| Crystal | Symmetry | Method | Result |
|---|---|---|---|
| SrSi4O9 | Pbcm | r2SCAN | volumetric mass density 2.92 g cm⁻³; decomposition energy (negative if stable) 40 meV per atom; atomisation energy per atom 6.33 eV/atom |
| Hf2Ti6N8Te | P-4m2 | r2SCAN | volumetric mass density 7.52 g cm⁻³; decomposition energy (negative if stable) 78 meV per atom; atomisation energy per atom 6.57 eV/atom; N(E_F) 0.37 per eV per atom |
| Ta6Ir2Pt5Sn7 | C2 | r2SCAN | volumetric mass density 12.97 g cm⁻³; decomposition energy (negative if stable) 13 meV per atom; atomisation energy per atom 6.19 eV/atom |
| Hf4OsIrPd2Sn2AsTe | R3m | r2SCAN | volumetric mass density 11.80 g cm⁻³; decomposition energy (negative if stable) 114 meV per atom; atomisation energy per atom 5.79 eV/atom |